Calculated properties

* K6SO5 (space group P31m, trigonal): SevenNet-l3i5 (machine-learned potential) (remark: doubtful: the cell and its end members may not have kept one structure) E_mix (ref. KS and KO, both P-62m) -12.10 meV/atom